Within DFT-HSE06, a neutral In-on-Se antisite (In_Se) (3-fold site) in InIr₄Se₈ (I4̄m2, tetragonal) (supercell of 26 atoms) is found to have a density of electronic states g(E) within roughly 0.4 eV on either side of the Fermi level of 0.139 states/eV per atom.